* Co4HoTb (F-43m): r²SCAN density 10.21 g/cm3, energy relative to the most stable decomposition products 34 meV atom⁻¹, DOS(EF) 1.03 per eV per atom
* Au3Sc2Li (P-3m1): r²SCAN density 10.47 g/cm3, energy relative to the most stable decomposition products 5 meV atom⁻¹, cohesive energy Ec 4.06 eV/atom, DOS(EF) 0.52 per eV per atom
* InDy2Se (Cmcm): r²SCAN density 8.38 g/cm3, energy relative to the most stable decomposition products -13 meV atom⁻¹, DOS(EF) 0.43 per eV per atom
* La4Ga6O15 (Ima2): r²SCAN density 5.94 g/cm3, energy relative to the most stable decomposition products 12 meV atom⁻¹, cohesive energy Ec 5.79 eV/atom
* Pd6ZrDy (P4/mmm): r²SCAN density 11.23 g/cm3, energy relative to the most stable decomposition products -5 meV atom⁻¹, DOS(EF) 0.18 per eV per atom
* Ni3ScAs2 (C2/m): r²SCAN density 7.40 g/cm3, energy relative to the most stable decomposition products 6 meV atom⁻¹, cohesive energy Ec 4.64 eV/atom, DOS(EF) 0.52 per eV per atom
* Au7Cu5 (P4/mmm): r²SCAN density 15.60 g/cm3, energy relative to the most stable decomposition products 0 meV atom⁻¹, cohesive energy Ec 3.67 eV/atom, DOS(EF) 0.28 per eV per atom
* Zr3HfN2 (P-3m1): r²SCAN density 8.24 g/cm3, energy relative to the most stable decomposition products 29 meV atom⁻¹, cohesive energy Ec 6.85 eV/atom, DOS(EF) 0.68 per eV per atom